* Ta6CP5 (P2/m): SevenNet-l3i5 (machine-learned potential) volume 15.5 Å³/atom
* CoPdSi2 (P4/mmm): PET-OMat-S (machine-learned potential) volume 12.5 Å³/atom